Simulation summary

* amorphous InGaZnO$_{4}$, O atom (bonded to 3 In and 1 Zn; 3.33 Å from the defect) at an O vacancy (charge +2; the missing O was bonded to 1 In, 1 Ga and 1 Zn; nearest metals Zn at 2.3 Å, In at 2.6 Å, Ga at 2.7 Å, Zn at 3.2 Å and In at 3.4 Å): r2SCAN (remark: not checked against measurements; a learned potential made the glass; without the cell's charged background, about 0.2 eV higher per unit of positive charge; with the core hole its sign may differ) initial-state O 1s core-level shift (CLS) from the mean O binding energy in the defect-free film -0.01 eV, initial-state O 1s core-level shift (CLS) from the same atom's binding energy in the pristine structure 0.20 eV